Computed values

Ga4SeS3Te2 (space group No. 8)
functional: r²SCAN
cell volume per atom: 26.8 Å^3/atom